Calculated properties

Formula, Space group, Method, Remark, Calculated band gap [eV]
Ho₂SiO₄Se, "Pbcm, No. 57", DFT-HSE06, 4f levels left out, 3.72
Cs2NaGeAs2, Ibam, DFT-HSE06, -, 0.00
KLuBeSe₃, "Cmcm, No. 63", r²SCAN+rVV10, -, 2.45
δ-zinc dicyanoaurate(I), "C2/c, No. 15", DFT-HSE06, -, 3.71
Rb₂BaPaSe₄, "P2/m, No. 10", DFT-HSE06, -, 2.32
C₁₆H₃₂CuN₁₄O₆, "P-1, No. 2", DFT-HSE06, -, 4.07
Li₄Sr₂PbGe, "Pmm2, No. 25", DFT-HSE06, -, 0.00
Rb₄PdP₂Se₈, "P-1, No. 2", DFT-HSE06, -, 2.27
K₃Pr(PO₄)₂, "P2₁/m, No. 11", DFT-HSE06, 4f levels left out, 6.64
KSr₂UO₅, "Immm, No. 71", DFT-HSE06, -, 3.61
Sr₄Sb₃, "I-43d, No. 220", r²SCAN+rVV10, -, 0.00
V₃W₃B₄, "Amm2, No. 38", DFT-r2SCAN, -, 0.00
HgFeBrF₄, "C2/m, No. 12", r²SCAN+U+rVV10, -, 2.25
NiSiSb, "P2₁/c, No. 14", DFT-HSE06, -, 0.00
Cu₂GeSe₄, "I-42m, No. 121", DFT-HSE06, -, 0.00
ordered Hg₀.₂Cd₀.₈O, "I4/m, No. 87", DFT-HSE06, -, 0.00
BaCaP₄O₁₂, "P2₁/c, No. 14", DFT-HSE06, -, 7.57
Cs₃Ce₂AgSe₆, "C2/m, No. 12", r²SCAN+rVV10, -, 0.79
BaAuBi, P63/mmc, DFT-HSE06, -, 0.00
cobalt(III) oxyhydroxide, "R-3m, No. 166", DFT-HSE06, -, 4.04
AgTaO₂F₂, "P2₁/m, No. 11", DFT-r2SCAN, -, 3.02
Cr₂Te₂IBr, "Pmm2, No. 25", DFT-HSE06, -, 0.00
Sr₇Nb₆O₂₁, "R-3, No. 148", DFT-HSE06, -, 0.00
Ti5FeIr4, P4/mmm, DFT-r2SCAN, -, 0.00
CaBi3S6, P21/m, DFT-HSE06, -, 0.00
AlGeO₃, "P-31m, No. 162", DFT-HSE06, -, 5.04
CuZnGe₂O₆, "C2/c, No. 15", DFT-HSE06, -, 3.50
Pu2Br3F, C2/m, DFT-HSE06, -, 0.27
K₃WBr₂Cl₆, "C2/m, No. 12", DFT-HSE06, -, 1.31
VAsO₂Br, "P2₁/m, No. 11", r²SCAN+U, -, 2.72
C12H17AlK4O18, P-1, r²SCAN+rVV10, -, 4.87
LiTiON, Pmmn, DFT-HSE06, -, 2.23